At the optB86b-vdW level, a bilayer of α-In2Se3 (fourfold side down) sliding from AbBcA BaAcB to AbBcA CbBaC stacking (sites labeled bottom to top, uppercase for anions and lowercase for cations) (remark: not checked against measurements; rough, as the gap is nearly or fully closed; a layer's own planes slip at some shifts, so it may keep its form only by symmetry; sensitive to the choice of valence shells; a change to the β form may be easier than sliding) shows a sliding barrier (out of AbBcA CbBaC stacking) of 23.00 meV per unit cell, a sliding barrier per area (out of AbBcA CbBaC stacking) of 1.622 meV/Å² and a sliding barrier (out of AbBcA BaAcB stacking) of 21.76 meV per unit cell.